Simulation summary

r2SCAN + T-matrix run on zinc-blende ZnSe (space group F-43m), Si on Zn's site, charge +2 (remark: not checked against measurements; the defect's scattering is probably a little low; a charged defect's resonance can depend on the cell's size) finished: frequency of the lowest phonon-scattering resonance, sharp or broad, determined from scattering phase shifts = 2.9 THz
PBEsol on r2SCAN geometries run on an extra Si atom in amorphous Ni50Ta50, relaxed from the largest voids, mean over sites (remark: not checked against measurements; a learned potential made the glass) finished: heat of solution relative to bulk Si = -0.83 eV
ωB97X-D3(BJ) run on transition state of the gas-phase ligand exchange Ir(Me-amd)(CO)2 + Si2H6 → IrH(CO)2 + CH3NC(CH3)N(CH3)SiH2SiH3, singlet path, step 1 of 2; Me-amd: N,N'-dimethylacetamidinate finished: r(Si–N) for the bond made in the reaction = 3.02 Å, Mayer bond order for the silicon–nitrogen bond established in the course of the reaction = 0.00
r2SCAN meta-GGA run on theta-alumina (space group C2/m, #12), Si–H complex (Si_Al–Hᵢ), charge 0, C1 symmetry, atom: the defect's H, with 1 Si and 1 Al as neighbours finished: Einstein frequency along the stiffest axis (all other atoms fixed) = 2199 cm-1, Einstein wavenumber along the intermediate principal axis (all other atoms fixed) = 1727 cm-1, Einstein-oscillator wavenumber ν̃_E for one atom vibrating along its axis of smallest force constant in an otherwise rigid lattice = 1293 cm-1
HSE06 hybrid DFT run on monoclinic HfO2 (space group P21/c), Al on Hf's site next to Si on Hf's site, charge 0, spin 1/2, about C1 symmetry, nucleus: Hf with 7 O at 2.02 to 2.29 Å, 2.15 Å from the atom with the most spin (remark: a lower, rearranged state exists) finished: site spin magnetisation (Voronoi-cell integration) = -0.004 electrons, atomic d spin population ρd (PAW sphere) = -0.005 electrons
r2SCAN meta-GGA run on W substituting for Ru at the coincidence interface of RuAl(110) with Ti-terminated TiN(111), one solute atom per 1.64 nm², matched at 13:21 surface cells, rotated by 11.3°, TiN strained by 1.7% and -1.2% (remark: not checked against measurements; an idealized interface, with no sites tried inside the TiN; the conductor would break within itself first) finished: E_seg^FS, substitutional solute from bulk RuAl to the RuAl fracture surface (negative = bound) = -1.02 eV
r2SCAN ΔSCF run on amorphous In-Ga-Zn oxide (In:Ga:Zn = 1:1:2), Zn atom (neighbours O at 1.95, 2.00 and 2.00 Å; H at 1.68 Å; nearest metal In at 3.03 Å; 1.68 Å from the defect) at an O vacancy holding two H (charge 0; as two H on metals; the missing O was bonded to 2 In and 2 Zn; nearest metals Zn at 1.8 Å, In at 2.2 Å, In at 2.4 Å, Zn at 2.6 Å and Ga at 3.3 Å) (remark: not checked against measurements; a learned potential made the glass) finished: Zn 2p BE shift vs. mean Zn BE of the defect-free film = 0.27 eV
r2SCAN meta-GGA run on OsAl (space group Pm-3m, #221), self-supporting film (orientation (110), thickness 0.85 nm), 4 atomic layers thick, [001] transport direction, T = 300 K (remark: not checked against measurements) finished: conductance per unit width in the ballistic limit = 11.6 G₀/nm, G_ballistic/A = 1.06 ×10¹⁵ S/m², bulk-normalized ballistic conductance per area = 0.840, conductivity relative to bulk at the same constant relaxation time = 0.653
HSE06 on r2SCAN geometries run on non-crystalline In–Ga–Zn oxide with [In]:[Ga]:[Zn] = 1:4:1, O atom (neighbours Ga at 1.79 Å (which has 4 O), In at 2.09 Å (5 O), In at 2.14 Å (4 O); 2.48 Å from the defect) at interstitial H (charge -1; as H on metal; nearest metals In at 1.9 Å, In at 2.1 Å, Ga at 2.8 Å, In at 3.0 Å and Ga at 3.0 Å) (remark: such values missed their lab check; a learned potential made the glass; usually not the lowest form at this charge) finished: ¹⁷O quadrupole coupling constant (C_Q) = 5.56 MHz, asymmetry ηQ of the quadrupole coupling tensor = 0.41
HSE06 hybrid DFT run on diamond cubic Si (space group Fd-3m), Zn on Si's site next to interstitial Ni, charge -1, spin 1/2, about Cs symmetry, nucleus: Si with 1 Ni at 2.30 Å and 4 Si at 2.35 to 2.45 Å, 2.3 Å from the atom with the most spin finished: site spin magnetisation (Voronoi-cell integration) = 0.060 electrons, local s-channel spin population (PAW-sphere projection) = 0.002 electrons, net p-electron spin within the atom's projector augmented-wave sphere = 0.028 electrons, atomic d spin population ρd (PAW sphere) = -0.002 electrons
r2SCAN on HSE06 geometries run on cubic yttrium oxide, substitutional Ni on the Y site, charge 0, spin 1/2, on the Y site with 6 O at a mean 2.28 Å, about Ci symmetry, nucleus: Y with 6 O at 2.23 to 2.34 Å, 3.96 Å from the atom with the most spin, mean of 2 alike finished: site spin magnetisation (Voronoi-cell integration) = 0.000 electrons
PBEsol on r2SCAN geometries run on Mn atom dissolved interstitially in amorphous Si₂N₂O, mean of per-cell minimum-energy sites (remark: not checked against measurements; a learned potential made the glass; the guest binds to a flaw of the glass in some cells) finished: double donor level (2+/+) above Ev = 0.90 eV
r2SCAN on HSE06 geometries run on hexagonal lanthanum oxide, Hf–N complex (Hf_La–N_O), charge +1, spin 1/2, on the O site with 6 La at a mean 2.73 Å, about C1 symmetry, nucleus: Hf with 5 O at 2.04 to 2.19 Å and 1 N at 2.32 Å, part of the defect, 2.32 Å from the atom with the most spin (remark: this charge is never the stable one) finished: site spin magnetisation (Voronoi-cell integration) = -0.013 electrons
r2SCAN meta-GGA run on cubic boron nitride, C–O complex (C_N–O_N), charge 0, Cs symmetry, atom: the defect's C, with 4 B as neighbours finished: Einstein frequency along the stiffest axis (all other atoms fixed) = 1055 cm-1, Einstein wavenumber along the intermediate principal axis (all other atoms fixed) = 1019 cm-1, Einstein-oscillator wavenumber ν̃_E for one atom vibrating along its axis of smallest force constant in an otherwise rigid lattice = 978 cm-1
G0W0@ωB97X-D3(BJ)//ωB97X-D3(BJ) run on gaseous Pt(acac), name: (acetylacetonato)platinum (remark: not checked against measurements) finished: binding energy of the occupied level numbered 19 from the HOMO, degenerate sets counted once = 14.7 eV, binding energy of the occupied level numbered 20 from the HOMO, degenerate sets counted once = 14.8 eV, binding energy of the occupied level numbered 21 from the HOMO, degenerate sets counted once = 15.2 eV, binding energy of the occupied level numbered 22 from the HOMO, degenerate sets counted once = 16.2 eV, binding energy of the occupied level numbered 23 from the HOMO, degenerate sets counted once = 16.7 eV, binding energy of the occupied level numbered 24 from the HOMO, degenerate sets counted once = 17.8 eV
harmonic transition-state theory on RPBE//rev-vdW-DF2 run on the reaction hfac* → CF3C(O)CC(CF3)O* + H* on Al/Cu-terminated η2-CuAl(001) (axes b < c < a), hfac: hexafluoroacetylacetonate (remark: a much lower path may exist) finished: base-10 logarithm of the forward reaction rate constant in s⁻¹ at 200 °C = -2.4, base-10 logarithm of the forward reaction rate constant in s⁻¹ at 300 °C = 0.5, base-10 logarithm of the forward reaction rate constant in s⁻¹ at 400 °C = 2.5, lg(k_rev/s⁻¹) at 300 °C, site-normalised, unit coverages = 3.7